DFT results

| compound | system | functional | remark | areal density of Zr(film)–Si(electrode) contacts [per nm²] | shortest distance from a film zirconium atom to an electrode silicon atom [angstrom] | interatomic distance averaged over Zr(film)···Si(electrode) contacts [angstrom] | areal density of Zr(film)–W(electrode) contacts [per nm²] | shortest distance from a film zirconium atom to an electrode tungsten atom [angstrom] | interatomic distance averaged over Zr(film)···W(electrode) contacts [angstrom] |
|---|---|---|---|---|---|---|---|---|---|
| polar o-phase (Pca21) ZrO<sub>2</sub>(001) with WSi<sub>2</sub>(110) top and bottom contacts shorted together | 8 cation planes thick, tetragonal WSi2 strained to fit the film, abrupt single-domain model, polarization counted from cubic fluorite, at the interface that the polarization points away from | r2SCAN+rVV10 | not checked against measurements; the electrode is strained by up to 7.2% | 6.3 | 2.92 | 3.26 | 7.5 | 3.41 | 3.61 |